a mean-field microkinetic model on optB88-vdW//rev-vdW-DF2 (worse than guessing on published processes) gives thermal ALD of Rh on Rh(111) from Rh(EtCp)(CO)2, then N2H4 (doses: 10 Pa for 2 s then 100 Pa for 10 s, with 5 s purges) (remark: this model missed its lab check; the model has no sink for the precursor's carbon, so any that stays limits growth; self-limited growth) a net number of Rh atoms deposited per unit area per cycle at 400 °C of 23 atoms/nm².